mBJ gives ordered CdHf$_{0.5}$Ti$_{0.5}$O$_{3}$ (R3) (under uniaxial strain of +3% in the [0001] direction) a calculated VBM–CBM gap of 4.46 eV.
N12 gives Ti$_{2}$RuNi$_{2}$Pt$_{5}$ (P4/mmm) (remark: doubtful: it includes the strain energy of another functional's geometry) a formation enthalpy of -0.39 eV atom⁻¹.
MACE-MPA-0 (machine-learned potential) predicts that Nb3WCo8Al4 (Pm-3m) has a K$_{0}$ of 217 GPa.
HSE06 gives Ba2LaRuO6 (R-3) (+1.6% axial strain in the [1-100] direction) (remark: doubtful: the cells may differ in a second way, such as a distortion that only some of them made, so their differences needn't come from the stated change) a calculated VBM–CBM gap of 2.21 eV.